Computed values

PET-MAD-S 1.6 (machine-learned potential) gives W substituting for Zr in BaZrAg2Sb4 in P4mm (1 in 4) a ΔE_sub of 4.89 eV.

r2SCAN+D3(BJ) predicts that arsenic substituting for sulfur (next to 4 Y) in orthorhombic CuY₂KS₄ in Cmcm, orthorhombic (sublattice concentration 1/16) has a M_tot per cell of 0.978 Bohr magnetons and a highest spin magnetic moment among all atomic sites of 0.356 Bohr magnetons.